Pd₃Ir₃Ge₂Si [Amm2] was studied in WC (remark: doubtful: it includes the strain energy of another functional's geometry), where its formation energy equals -0.33 eV/atom.